Ca2 H3 Mn1 O5 (space group P-1); r²SCAN+U+rVV10; ρ: 3.01 g cm⁻³; energy above the lowest-energy combination of other phases: 47 meV per atom
Be3 Se4 Zn1 (space group P-43m); r2SCAN meta-GGA; ρ: 4.57 g cm⁻³; energy above the lowest-energy combination of other phases: 25 meV per atom; energy of cohesion: 3.76 eV/atom
δ-CsPbI3 (space group Pnma); r²SCAN+rVV10; ρ: 5.39 g cm⁻³; energy above the lowest-energy combination of other phases: -22 meV per atom; energy of cohesion: 2.84 eV/atom
Ga1 Li1 Si1 Te4 (space group I-4); r2SCAN meta-GGA; ρ: 4.70 g cm⁻³; energy above the lowest-energy combination of other phases: 47 meV per atom; energy of cohesion: 3.02 eV/atom
Cr1 F6 Li1 Mn1 (space group P321); r²SCAN+U; ρ: 3.69 g cm⁻³; energy above the lowest-energy combination of other phases: -20 meV per atom [experiment: density 3.698 g/cm³ (trigonal, X-ray density)]
Fe1 Na1 O3 Rb1 (space group Cmcm); r²SCAN+U; ρ: 4.08 g cm⁻³
Co1 Ni1 P1 Si1 (space group P4/nmm); r2SCAN meta-GGA; ρ: 6.58 g cm⁻³; energy above the lowest-energy combination of other phases: 170 meV per atom; energy of cohesion: 4.70 eV/atom; density of states at the Fermi level: 0.20 per eV per atom
manganese(II) chromate (MnCrO4) (space group Cmcm); r²SCAN+U; ρ: 3.74 g cm⁻³; energy above the lowest-energy combination of other phases: 68 meV per atom